{"compound": "rhombohedral NiLiK2Cl6", "space_group": "R-3m, no. 166", "method": "r²SCAN+U", "transport spin polarization P_t [%]": 100}
{"compound": "tetragonal Ir2RhMgB", "space_group": "P4/mmm, no. 123", "method": "r2SCAN", "mean ε2 over 800–2500 nm (interband only, no Drude term)": 21}
{"compound": "tetragonal SnIn2Ag", "space_group": "P4/mmm, no. 123", "method": "r2SCAN", "D(E_F) with spin-orbit interaction [per eV per atom]": 0.36}
{"compound": "α-BaSnP2O8", "measured": "density 4.369 g/cm³ (single crystal, 298 K, X-ray density, single-crystal X-ray diffraction)", "method": "r2SCAN", "G [GPa]": 41.6, "elastic modulus (E) [GPa]": 104, "Poisson's ratio": 0.25, "crystal density [g/cc]": 4.34, "bulk modulus −V(∂P/∂V) [GPa]": 58.4, "universal elastic anisotropy index": 0.89}